At the ωB97M-V/SMD//B3LYP-D4 with no outer waters level, the [VF₆]³⁻ trianion in the aqueous phase (triplet state, octahedral geometry) shows a Wiberg bond order from V to F of 0.40.